DFT results

When β-tin monosulfide is calculated with r²SCAN+rVV10, the ρ is 5.25 g/cc, the energy relative to competing phases is 23 meV atom⁻¹ and the atomization energy per atom is 3.77 eV/atom. Measurements on SnS (Pnma) find a cohesive energy of 682 kJ/mol (heats of formation). Measurements on SnS (orthorhombic, Pnma) find a density of 5.08 g/cm³.
We ran r2SCAN on the (100) facet of AuNi4Sc (F-43m) and found that its workfunction is 4.79 eV.